BaAgBi (P6_3/mmc, hexagonal), La_Ba defect, 1 in 8 / r²SCAN / energy of substitution: 0.67 eV
BaRh3B2 (P6/mmm, hexagonal), Ni_Rh defect, 1 in 18 / vdW-DF2 (remark: doubtful: it includes the strain energy of another functional's geometry) / energy of substitution: 0.92 eV
ScSbSeTe2, As_Se defect in a sheet, 1 in 4 / N12 / energy of substitution: 1.59 eV
Au2Cu2Sn (P4/mbm), Sb substituting for Sn, 1 in 6 / r2SCAN+SOC (remark: doubtful: it includes the strain energy of another functional's geometry) / energy of substitution: 0.34 eV
LaPtAs (P6_3/mmc, hexagonal), Zn_As defect, 1 in 12 / HSE06 / energy of substitution: 2.13 eV
chalcopyrite silver aluminum sulfide (I-42d, tetragonal), Te_Al defect, 1 in 10 / WC (remark: doubtful: it includes the strain energy of another functional's geometry) / energy of substitution: 4.56 eV
Hf2MoRu (P4/mmm), Mn substituting for Ru, 1 in 8 / PBEsol / energy of substitution: 1.36 eV
Y5Ir3 (P6_3/mcm, hexagonal), Lu_Y defect (14-fold site), 1 in 20 / PBEsol / energy of substitution: -0.21 eV